Simulation summary

HSE06 hybrid DFT gives Pb7ZnTi8O24 in Pm-3m a cell volume per atom of 11.9 A^3/atom.
r²SCANh predicts that ScGa17O18(AsO4)6 in P1 has a cell volume per atom of 11.5 A^3/atom.